Cd2TaN3 (C2/m) by SevenNet-0 (machine-learned potential) -> bulk modulus K 112 GPa
Pt2PbSn (Fdd2) by DFT-r2SCAN -> bulk modulus K 124 GPa